First-principles data

Nb$_{2}$MoN$_{3}$ (space group P$\bar{6}$m2), [1$\bar{1}$00] axis strained uniaxially by -1.5% | MACE-MPA-0 (machine-learned potential) | energy relative to the unstrained structure 2.871 meV/atom | uniaxial tensile stress (negative in compression) -5.903 GPa
Sr$_{2}$HgH$_{6}$ (space group I4/mmm) | DFT (PBEsol) | cell volume per atom 12.5 Å³/atom